Calculated properties

| compound | space group | case | method | remark | result |
|---|---|---|---|---|---|
| the gas-phase reaction YCp2(SMe) → YCp2 + SMe | - | - | a collision-limit estimate on PBE0-D3(BJ) | not checked against measurements | log10 k∞ (s⁻¹), upper bound, 200 °C -22.7; log10 k∞ (s⁻¹), upper bound, 300 °C -15.4; log10 k∞ (s⁻¹), upper bound, 400 °C -10.3 |
| bare Mo(110) | - | reaction EtOH → OEt* + H* (by O-H scission; EtOH = ethanol), 1.12 nm² cell | r²SCAN+rVV10 | this method missed its lab check on barriers | activation energy from the adsorbed state 0.26 eV; saddle-point energy relative to the isolated reactants -0.83 eV |
| a 2-atom Rh cluster on bare CoSi2(111), ending in a Si-Co-Si trilayer | - | lowest form found, including any reaction with the surface | r²SCAN+rVV10 | this method missed its lab check; it reacts with the surface, and a lower structure may well be missing | binding energy per atom relative to isolated adatoms (positive = bound) -0.79 eV; E/atom above the bulk metal -0.09 eV; mean adsorption energy per atom relative to free atoms (positive = exothermic) 5.88 eV |
| H:Si₀.₅Ge₀.₅(100)-2×1 with both atoms of every dimer singly H-terminated | - | band of the bend of GeH bonded to Ge and two Si (2 modes per cell) at the reacting site after the step Si-H* + HfCl4 → Si-HfCl3* + HCl, slab model with a cell area of 1.2 nm² | r²SCAN+rVV10 | one random arrangement of the alloy; the product may have lower forms | intensity-weighted band center in the harmonic approximation 564 1/cm; vibrational wavenumber in the harmonic approximation with hydrogen exchanged for deuterium 402 1/cm |
| baddeleyite-type hafnia | - | C-for-O substitution (CO), O site with Hf coordination number 4 and average bond distance 2.20 Å, supercell moment 0 μB for charge 0, 1 μB for charge -1 | HSE06 | one charge is never the lowest (negative U); a lower electronic state was found; one vibration describes it poorly; such values missed their lab check | SHR in charge state 0, from the geometry of charge state -1 48; effective phonon energy ħΩ in charge state 0, along the 0/-1 configuration coordinate 38 meV; effective phonon energy ħΩ in charge state -1, along the 0/-1 configuration coordinate 31 meV |
| low-density non-crystalline InGaZnO₄ (mass density 4.75 g/cm³) | - | In atom (neighbours O at 2.09, 2.09, 2.13 and 2.13 Å; nearest metal Zn at 3.16 Å; 1.95 Å from the defect) at an O vacancy (charge +1; the missing O was bonded to 2 In and 1 Ga; nearest metals Ga at 1.7 Å, In at 2.0 Å, In at 2.3 Å, Ga at 3.3 Å and Zn at 3.8 Å) | LAK on r²SCAN geometries | a learned potential made the glass; this form is never the stable one in HSE06 | s-orbital spin population in the atom's PAW sphere 0.037 electrons; p-orbital spin population in the atom's PAW sphere 0.031 electrons; l = 2 spin population in the atom's PAW augmentation sphere 0.009 electrons |
| gas-phase reaction Ca(OEt)2 → Ca(OEt) + OEt | - | - | PBE0-D3(BJ) | - | R(Ca-O_LG) in the reactant, LG = leaving group 2.025 angstrom; overall Wiberg-Mayer bond order between the leaving ligand and the rest of the complex 0.35; compliance-based force constant of the bond that breaks 236 N/m; total Bader charge of the departing ligand in the reactant complex -0.82 e; electronic dissociation energy to unrelaxed fragments 392 kJ/mol |
| the gas-phase dissociative ionization e⁻ + SnCl(OH)3 → Sn(OH)3⁺ + Cl + 2 e⁻ | - | - | r²SCAN-D4//ωB97X-D3(BJ) | not checked against measurements | thermochemical threshold Eth(0 K) 11.79 eV |
| a shorted capacitor of tetragonal (P42/nmc) Hf0.5Zr0.5O2 (100) between W(110) electrodes | - | 8 cation planes thick, ordered alloy, clamped to the polar phase's lattice, pseudocubic indices, fourfold axis in the plane along the polar phase's long axis, bcc W strained to fit the film, abrupt single-domain model | r²SCAN+rVV10 | not checked against measurements | zero-field Pz of the mid-film structure (cubic fluorite reference) 1.8 μC/cm²; mid-film electric displacement 1.9 μC/cm²; strain normal to the interface at the film's mid-thickness, taking bulk with the same in-plane lattice as zero 0.1 % |
| amorphous mixed oxide of indium, gallium and zinc in the atomic proportions 2:1:1 | - | O atom (bonded to 3 In and 1 Zn; 3.27 Å from the defect) at interstitial H (charge +1; as a hydroxyl; nearest metals Ga at 2.5 Å, In at 2.6 Å, In at 2.6 Å, Zn at 2.8 Å and In at 2.9 Å) | HSE06 on r²SCAN geometries | such values missed their lab check; a learned potential made the glass | ¹⁷O quadrupole coupling constant (C_Q) -3.86 MHz |
| bare Ru(0001) | - | Cl atom (bonded to Si, and to Ru of the surface; one of 3 alike) of intact adsorbed SiCl4, coverage 0.99 per nm² | r²SCAN on r²SCAN+rVV10 geometries | at best metastable, as a reacted form is lower | Bader charge on Cl in the ground state -0.73 e; Bader charge of Cl with the core hole (hole charge included) -0.15 e; gain in QTAIM electron population of the adsorbate due to the core hole (exaggerates the charge transfer) 0.61 |
| TaN | P-6m2 | Ni on N's site | RPBE on r²SCAN geometries | not checked against measurements; may not be converged with the cell's size | dissolution energy of Ni with bulk Ni and N₂ as reference states 6.99 eV |
| Al–O bond cleavage by HF in the aluminum silicate cluster model Al(OH)₂(H₂O)-OSi(OH)₃ in aqueous solution | - | 3 extra explicit H2O, [etchant] = 1 M, incoming ligand coordinates to the metal first | ωB97M-V/C-PCM//B3LYP-D4 | this method missed its lab check; includes the metal's uptake of water; the metal may hold too few waters; forms with a further bridge, which can be much lower, were left out | relative Gibbs energy of the pre-reactive complex (25 °C, separated reactants as zero) -12.3 kJ/mol; Gibbs free energy of the first transition state (Al-F bond formation and H transfer) relative to the separated reactants at 25 °C 8.3 kJ/mol; ΔG for forming the first intermediate, with the bond unbroken and a new non-water ligand on the metal, from the separate reactants at 25 °C -54.0 kJ/mol; Gibbs energy ΔG of transition state 2 (transfer of hydrogen) relative to the infinitely separated reactants at 25 °C -18.7 kJ/mol; Gibbs free energy change at 25 °C from the separated reactants to the second intermediate, with the bond intact and a new non-water ligand on the metal center -30.2 kJ/mol; G_rel of the 3rd TS (Al-O bond-breaking step, T = 25 °C, zero at isolated reactants) -8.9 kJ/mol |
| LaF₃ surface with (0001) orientation | - | reaction La(acnac)* + 2 F* → La vacancy + LaF2(acnac)(g) (acnac = 4-iminopent-2-en-2-olate) at a top La atom (originally bonded to 9 F), in-plane supercell area: 1.33 nm2 | ωB97M-V//r²SCAN+rVV10 | not checked against measurements | ΔE_des of the etch product 6.27 eV |
| aqueous oxidation of the Ge-H bond of GeH(GeH3)2-H (a cluster model of germanium) by H2O2 with HF | - | one-step oxidation by 1 molar preassociated etchant with 3 added explicit waters | r²SCAN-D4/SMD//B3LYP-D4 | this method missed its lab check; B3LYP-D4 and ωB97M-V disagree, so the saddle may be misplaced; ωB97M-V's barriers for Ge and SiGe are far above those from measured etch rates | Gibbs free energy of activation ΔG‡ at 25 °C for the greatest climb from the reactants or any previously reached minimum 79.7 kJ/mol; per-bond log10 TST rate (rate in s⁻¹) for 1 M preassociated etchant at T = 25 °C -1.2 |
| monoclinic P21/c ZrO₂ co-doped with In (12.5%) and Ta (12.5%) on the cation sublattice | - | σ = 0, single SQS configuration, Zr₂₄In₄Ta₄O₆₄ | PBEsol | not checked against measurements | energy relative to the polar orthorhombic Pca2_1 phase -40.9 meV per formula unit |
| dissociative electron attachment to gas-phase LaS yielding S⁻ and La | - | - | B2GP-PLYP-D3(BJ)//ωB97X-D3(BJ) | not checked against measurements; includes a large, rough spin-orbit shift; spin-contaminated; an atom's spin-orbit lowering may be too small | thermochemical threshold Eth(0 K) 3.89 eV |
| clean Si(100)-p(2×2) surface with asymmetric dimers | - | surface Si atom (bonded to H and 3 Si; 0.2 Å below the adsorbate-free surface's top heavy atom) beside reacted HCOOH (split into CHO2 (on Si) and H (on Si)), θ = 0.85 nm⁻² | HSE06 ΔSCF on r²SCAN+rVV10 geometries | other products may be lower | silicon 2p3/2 ionisation energy referred to the adsorbate-free surface's vacuum level after calibration against a single measured line 104.63 eV; Si 2p3/2 binding energy shift relative to the substrate peak 0.33 eV |
| monoclinic P21/c ZrO₂ co-doped with Sr (3.12%) and Ta (6.25%) on the cation sublattice | - | σ = 0, single SQS configuration, Zr₂₉Ta₂SrO₆₄ | HSE06 | not checked against measurements | computed electronic band gap (counting any defect levels) 5.15 eV |
| the gas-phase ion-pair formation e⁻ + TaMeCl → TaMe⁺ + Cl⁻ + e⁻ | - | - | PBE0-D3(BJ)//ωB97X-D3(BJ) | not checked against measurements; a ground state's spin is unsure | thermochemical threshold Eth(0 K) 8.16 eV |
| amorphous In-Ga mixed oxide with a molar In-to-Ga ratio of 1:2 | - | metal with a share of the trapped electrons at an O vacancy holding one H (charge -1; with two electrons trapped on metals) | r²SCAN ΔSCF | not checked against measurements; a learned potential made the glass; some sites may ionize in a larger cell; most sites are probably less stable than at charge +1 | In 3d XPS BE shift variability between sites where the probed atom is In (1 SD, n = 8) 0.39 eV |
| amorphous mixed oxide of indium, gallium and zinc in the atomic proportions 1:1:2 | - | O atom (bonded to 2 In and 2 Zn; 2.59 Å from the defect) at an O vacancy holding one H (charge +1; as H on metal; the missing O was bonded to 2 In and 2 Zn; nearest metals Zn at 1.8 Å, In at 2.1 Å, In at 2.3 Å, Zn at 2.5 Å and In at 3.1 Å) | LAK on r²SCAN geometries | such values missed their lab check; a learned potential made the glass | ¹⁷O quadrupole coupling constant (C_Q) 1.66 MHz |
| aqueous cleavage of the Ta-N bond of TaO(OH)2-NHTaO(OH)2 (a cluster model of the oxidised surface of a nitride of Ta) by HO2⁻ (keeping its O-O bond) | - | 3 extra explicit H2O, [etchant] = 1 M, incoming ligand coordinates to the metal first | ωB97M-V/SMD//B3LYP-D4 | this method missed its lab check; a lower path may exist; the metal has fewer neighbors than in many solids, so may react far more easily than its film; the metal may hold too few waters; ωB97M-V's barriers on metals are below measured ones; forms with a further bridge, which can be much lower, were left out | Gibbs free energy of activation ΔG‡ at 25 °C for the greatest climb from the reactants or any previously reached minimum (whether or not on the path) 54.7 kJ/mol; log10 of the reaction rate per bond in 1/s from the Eyring equation at 25 °C with 1 M etchant 3.2 |
| O interstitial in a TaN(001)/monoclinic HfO₂(001)/TaN(001) stack | - | d = 2.0 Å from the electrode's outermost plane, interface 2, 7.5×10¹³ cm^-2 | r2SCAN | one site in one model; not checked against measurements | E_f at the electrode's EF (O₂ molecule reference) -5.98 eV |